First-principles data

Calculations on a surface Zr atom (bonded to 6 O and H; 1.3 Å below the adsorbate-free surface's top heavy atom) beside intact adsorbed SiH2I2 on ZrO2(-111) (monoclinic, hydroxylated, bridging OH at 4.5 nm⁻²) (surface coverage 0.75 nm⁻²) with r²SCAN ΔSCF on r²SCAN+rVV10 geometries (remark: its lab check passed, but had no case like this; its calibration, in a metal, may not carry over; at best metastable, as a reacted form is lower; a bond of the surface opens; less sure for a transition metal in a compound) yield a core-level Zr 3d5/2 binding energy (from the vacuum level of the adsorbate-free surface, calibrated to one measured line) of 186.27 eV.